According to PBEsol, a (112̄0)-oriented SrAl₂H₂ surface [P3̄m1] (slab thickness = 6.8 Å) has a work function of 3.65 eV.
At the r2SCAN level, a (001)-oriented NbVSi surface [Pnma] (slab thickness = 7.9 Å) shows a work function of 4.24 eV.
According to r²SCAN+SOC, a (100)-oriented BaAuAgGe₂ surface [I4̄m2] (slab thickness = 6.9 Å) has a work function of 3.67 eV.
At the EV93 level, a (110)-oriented MgHfZrZn surface [P4mm] (slab thickness = 6.5 Å) shows a work function of 3.26 eV.
At the r²SCAN+SOC level, a (112̄0)-oriented Nb₂CSb surface [R3̄m] (slab thickness = 9.8 Å) shows a work function of 4.03 eV.
According to r2SCAN, the (110) surface of ScAuCuGa [F-43m] (4.5 Å film) has a work function of 3.96 eV.
According to WC, a (100)-oriented NbW₈ surface [I4/mmm] (slab thickness = 19.0 Å) has a work function of 3.85 eV.
At the r²SCAN+rVV10 level, a (100)-oriented MgSc₂Sn₂ surface [P4/mbm] (slab thickness = 3.7 Å) shows a work function of 3.88 eV.